DFT results

According to r2SCAN ΔSCF, Cl on C's site next to P on Si's site in 4H-SiC (space group P63mc) (4H polytype, charge +2, on the C site with 4 Si at 1.89 Å and the Si site with 4 C at 1.89 to 1.90 Å, atom: C with 1 P at 1.80 Å and 3 Si at 1.91 to 1.92 Å, 1.8 Å from the defect) (remark: such values missed their lab check) has a C 1s core-level shift relative to the same site in the perfect crystal of 1.36 eV, a C 1s core-level binding energy shift relative to the average over C sites in the perfect crystal of 1.34 eV, an initial-state term of ΔEB(C 1s) (defective minus perfect crystal, same site) of 1.49 eV and a final-state relaxation contribution to the C 1s BE shift from the perfect-lattice value at the same site of -0.13 eV.
At the HSE06 ΔSCF on r2SCAN+rVV10 geometries level, a C atom (bonded to H and 2 C, and to Zn of the surface) of intact adsorbed acetylacetone (enol) on hydroxylated (0001) slab of wurtzite ZnO (bridging OH: 5.6 nm⁻²) (at a coverage of 0.92/nm²) (remark: not checked against measurements; the slab has an unscreened polarization field; at best metastable, as a reacted form is lower; a bond of the surface opens) shows a ΔBE(C 1s) vs. C bonded to H and 2 C in Hacac(g) of -2.90 eV.
According to PBEsol ΔSCF on r2SCAN+rVV10 geometries, a C atom (bonded to H, 2 C and Pt; one of 4 alike) of intact adsorbed Pt(MeCp)Me3 on bare m-HfO2(-111) surface (at a coverage of 0.76/nm²) (remark: not checked against measurements) has a core-level C 1s binding-energy shift (relative to C bonded to H, 2 C and Pt in gaseous Pt(MeCp)Me3, a mean over 4 such atoms) of -0.07 eV.
According to RPBE ΔSCF on r2SCAN+rVV10 geometries, a C atom (bonded to 2 H and 2 C; one of 2 alike) of intact adsorbed trimethyl(pyrrolidino)silane on bare Cu(111) (coverage 0.67 per nm²) (remark: not checked against measurements) has a core-level C 1s binding-energy shift (relative to C bonded to 2 H and 2 C in gaseous SiMe3(NC4H8), after adding the adsorbate-free surface's work function) of -0.99 eV.
At the HSE06 ΔSCF on r2SCAN+rVV10 geometries level, a C atom (in C5H9O2; bonded to 3 H and C; one of 2 alike) of reacted acetylacetone (enol) (turned into C5H9O2 (with H from the slab, on Si)) on (110) face of silicon whose topmost atoms each carry a single hydrogen atom (at a coverage of 0.80/nm²) (remark: not checked against measurements; other products may be lower) shows a C 1s binding energy shift referenced to gas-phase 2,4-pentanedione (C bonded to 3 H and C), mean over 2 such atoms of -1.59 eV.
At the PBEsol ΔSCF on r2SCAN+rVV10 geometries level, a C atom (in CH4, which has no bond to the surface; bonded to 4 H) of reacted AlMe2(OiPr) (split into C4H10AlO (on Ru) and CH4 (with H from the slab, with no bond to the surface)) on (0001) surface of ruthenium with every fcc hollow occupied by one hydrogen atom (at a coverage of 0.99/nm²) (remark: not checked against measurements; other products may be lower; the hole is probably overscreened in this small cell) shows a C 1s CLS (reference: C bonded to 3 H and Al in gas-phase Al(CH3)2(OiPr), work function φ of the adsorbate-free surface added) of -0.15 eV.
At the r2SCAN ΔSCF on r2SCAN+rVV10 geometries level, a C atom (in C6H13O3V; bonded to 3 H and C; C-C 1.52 Å; one of 2 alike) of the adsorbed product of the step O-VO(OiPr)2* + H → O-VO(OiPr)(OCMe2)* + H2 (earlier: VO(OiPr)3 binds at O-H and loses OiPr as iPrOH) on OH-terminated α-cristobalite SiO2(101) bearing 4.9 single Si–OH groups per square nanometer (at a coverage of 0.61/nm²) (remark: not checked against measurements; the product may have lower forms) shows a core-level C 1s binding-energy shift (relative to C bonded to 3 H and C in gaseous VO(OiPr)3) of -0.53 eV, an initial-state part of the C 1s shift (relative to C bonded to 3 H and C in gaseous VO(OiPr)3) of 0.11 eV and a final-state (screening) part of the C 1s shift (relative to C bonded to 3 H and C in gaseous VO(OiPr)3) of -0.64 eV.
At the PBEsol ΔSCF on r2SCAN+rVV10 geometries level, a C atom (bonded to H, N and 2 C; one of 2 alike) of intact adsorbed SiH3(NiPr2) on β-Si3N4 (0001) surface without adsorbates (at a coverage of 0.67/nm²) (remark: not checked against measurements; the surface is metastable, as it has a lower form; at best metastable, as a reacted form is lower) shows a core-level C 1s binding-energy shift (relative to C bonded to H, N and 2 C in gaseous SiH3(NiPr2)) of 0.81 eV.
At the HSE06 ΔSCF on r2SCAN+rVV10 geometries level, a C atom (in CH3O; bonded to 3 H and O) of reacted MeOH (split into CH3O (on Zr) and H (on O)) on bare m-ZrO2(001) surface (at a coverage of 0.93/nm²) (remark: not checked against measurements; the surface is metastable, as it has a lower form; other products may be lower) shows a binding-energy shift of the C 1s XPS peak relative to C attached to 3 H and one O in gaseous methyl alcohol of -0.78 eV.